- Rb3AgO2 (Ibam): GGA-PBEsol (remark: doubtful) hole mass (harmonic mean over directions) 3.869 m_e
- Na2KSbO4 (I-42m, #121): GGA-PBEsol elastic constant C33 32.73 GPa, elastic constant C44 19.29 GPa, Poisson's ratio (Hill average) 0.306, longitudinal speed of sound in a polycrystal 4.152 km/s, transverse speed of sound in a polycrystal 2.194 km/s, elastic Debye temperature 288.0 K